r²SCAN run on GaIr3Y2 (space group No. 166) finished: mean atomic volume = 17.8 Å3/atom
HSE06+D3(BJ) run on BiIn4Sb3 (space group No. 107) finished: mean atomic volume = 27.0 Å3/atom
bond-order (force field) run on Cd3Se2Te (space group No. 156), biaxially strained by +1.5% in the (0001) plane finished: strain energy = 3.299 meV atom⁻¹, average of the two in-plane principal stresses (tension taken as positive) = 1.129 GPa
GGA-PBEsol run on Sr2CdBi2 (space group Cmc21) finished: Hill shear modulus = 16.37 GPa, modulus of elasticity (Hill average) = 41.36 GPa, isotropic Poisson ratio (VRH) = 0.263, longitudinal sound velocity vl (polycrystalline) = 2.724 km/s, polycrystalline transverse sound velocity = 1.544 km/s, Debye characteristic temperature from elastic data = 157.6 K
DD-PBE0+SOC run on Zn5S2Se2Te (space group I-4m2) finished: calculated band-gap energy = 1.94 eV
PET-MAD-S 1.6 (machine-learned potential) run on Bi3GaHf2 (space group No. 115), biaxially strained by -4.5% in the (001) plane finished: lowest zone-centre optic mode frequency (negative when imaginary) = 61.16 cm⁻¹
HSEsol+SOC run on SbGaO3 (space group No. 54) finished: max. Γ phonon freq. (computed cell) = 830.0 cm⁻¹
r²SCAN run on Ni8Pt2FeMn (space group No. 12) finished: calculated band-gap energy = 0.00 eV
r²SCAN run on Al3Ti (space group No. 221), fixed TiRu3 cell finished: lowest zone-centre optic mode frequency (negative when imaginary) = 314.1 cm⁻¹
AM05 run on MgHgZnSe3 (space group P3m1) finished: calculated smallest direct gap = 0.309 eV
mBEEF run on HgSnBaO2Cl2 (space group No. 8) finished: formation energy = -1.73 eV per atom
DD-r2SCANH+SOC run on LaBi2O4I (space group P4/mmm) finished: calculated smallest direct gap = 2.191 eV